Computed values

DFT (r2SCAN) gives triclinic NbAsO₅ [P1̄] a modulus of rigidity of 96 GPa and a modulus of elasticity of 238 GPa.
DFT (r2SCAN) gives cubic Ni₃Th₃Sb₄ [I4̄3d] a mass per unit volume of 10.15 g/cc, an energy above the convex hull of competing phases of -184 meV atom⁻¹ and a cohesive energy Ec of 5.20 eV atom⁻¹.